## CrSeI in P2₁/m
r2SCAN+rVV10 results
a-axis length: 6.501 angstrom
b lattice parameter: 3.760 angstrom
c: 6.609 angstrom

## Al₆As₅Sb in Pmm2, Zn_Al (site 1 of 4), 1 in 12
DFT-r2SCAN results
a-axis length: 4.017 angstrom
b lattice parameter: 12.23 angstrom
c: 5.811 angstrom
average distance from the impurity site to the 4 nearest atoms: 2.488 angstrom
change in cell volume per atom: -0.425 %

## Mg₃Zn₃S₄Te₂ in P3m1, Se_S (site 2 of 4), 1 in 12
DFT-r2SCAN results
a-axis length: 4.074 angstrom
c: 20.34 angstrom
average distance from the impurity site to the 4 nearest atoms: 2.538 angstrom
change in cell volume per atom: 0.815 %

## hexagonal BiPO4 in P3121, Si substituting for P, 1 in 6
DFT-r2SCAN results
a-axis length: 6.987 angstrom
c: 6.511 angstrom
average distance from the impurity site to the 4 nearest atoms: 1.631 angstrom
change in cell volume per atom: 0.056 %